First-principles data

Task: estimate the GFN1-xTB (tight binding) result for Sn [Fm-3m].
Answer: energy relative to the β-Sn phase -578.2 meV per atom